Simulation summary

crystal & space group & case & theory & remark & result \\
\hline
corundum (alumina) & - & Co interstitial, charge +2, spin 3/2, about Ci symmetry, nucleus: O with 4 Al at 1.90 to 2.08 Å and 1 Co at 1.99 Å, 1.99 Å from the atom with the most spin, mean of 4 alike & DD-PBE0 on HSE06 geometries & - & isotropic ¹⁷O hyperfine coupling a -14.6 MHz; axial ¹⁷O hyperfine coupling b (A∥ = a + 2b) -3.81 MHz; quadrupole coupling eQVzz/h of ¹⁷O 1.94 MHz; net spin on the atom (in its Voronoi cell) 0.058 electrons \\
HfZrO4 & Pc & Y on Zr's site next to a vacancy of O, polar orthorhombic phase, Hf and Zr in alternate (001) planes, charge 0, spin 1/2, on the O site with 1 Hf and 2 Zr at a mean 2.11 Å, about C1 symmetry, nucleus: O with 2 Zr at 2.10 to 2.36 Å and 2 Hf at 2.17 to 2.20 Å, 2.2 Å from the atom with the most spin & PBEsol on HSE06 geometries & - & isotropic ¹⁷O hyperfine coupling a -10.3 MHz; axial ¹⁷O hyperfine coupling b (A∥ = a + 2b) -4.37 MHz; net spin on the atom (in its Voronoi cell) 0.069 electrons \\
HfO$_{2}$ (hafnium oxide) & Pca2$_{1}$ & pair made of a F-on-O substitution and a La-on-Hf substitution, charge +1, spin 1/2, on the O site with 3 Hf at a mean 2.10 Å, about C1 symmetry, nucleus: O with 1 O at 2.07 Å, 2 Hf at 2.09 to 2.10 Å and 1 La at 2.31 Å, with the most spin & DD-PBE0 on HSE06 geometries & a lower, rearranged state exists; the electron may be partly the host's own & isotropic ¹⁷O hyperfine coupling a -56.0 MHz; axial ¹⁷O hyperfine coupling b (A∥ = a + 2b) -84.4 MHz; quadrupole coupling eQVzz/h of ¹⁷O -8.68 MHz; net spin on the atom (in its Voronoi cell) 0.510 electrons \\
monoclinic zirconia & P2$_{1}$/c & Ru-on-Zr substitution, charge +2, spin 1, about C1 symmetry, nucleus: O with 1 Ru at 1.84 Å and 2 Zr at 2.29 to 2.30 Å, 1.84 Å from the atom with the most spin & DD-PBE0 on HSE06 geometries & the ground state is unsure & isotropic ¹⁷O hyperfine coupling a -9.59 MHz; axial ¹⁷O hyperfine coupling b (A∥ = a + 2b) -12.3 MHz; quadrupole coupling eQVzz/h of ¹⁷O -5.52 MHz; net spin on the atom (in its Voronoi cell) 0.195 electrons \\
MgO & Fm-3m & Al on Mg's site next to B on Mg's site, charge +1, spin 1/2, about Cs symmetry, nucleus: O with 1 B at 1.53 Å and 5 Mg at 2.09 to 2.39 Å, 1.53 Å from the atom with the most spin, mean of 2 alike & DD-PBE0 on HSE06 geometries & - & isotropic ¹⁷O hyperfine coupling a -62.1 MHz; axial ¹⁷O hyperfine coupling b (A∥ = a + 2b) -6.53 MHz; quadrupole coupling eQVzz/h of ¹⁷O -4.26 MHz; net spin on the atom (in its Voronoi cell) 0.046 electrons \\
beta-Ga2O3 & C2/m & Mo on Ga's site, charge +1, spin 1, on the Ga site with 6 O at a mean 2.00 Å, about C1 symmetry, nucleus: O with 2 Ga at 1.84 to 1.96 Å and 1 Mo at 2.03 Å, 2.03 Å from the atom with the most spin & PBEsol on HSE06 geometries & - & isotropic ¹⁷O hyperfine coupling a -1.64 MHz; axial ¹⁷O hyperfine coupling b (A∥ = a + 2b) -4.06 MHz; quadrupole coupling eQVzz/h of ¹⁷O 4.44 MHz; net spin on the atom (in its Voronoi cell) 0.105 electrons \\
α-quartz SiO2 & P3221 & Hf on Si's site next to interstitial Cu, charge +2, spin 1/2, about C1 symmetry, nucleus: O with 2 Si at 1.68 Å and 1 Cu at 1.92 Å, 1.92 Å from the atom with the most spin & PBEsol on HSE06 geometries & - & isotropic ¹⁷O hyperfine coupling a -26.5 MHz; axial ¹⁷O hyperfine coupling b (A∥ = a + 2b) -12.0 MHz; quadrupole coupling eQVzz/h of ¹⁷O 5.39 MHz; net spin on the atom (in its Voronoi cell) 0.067 electrons \\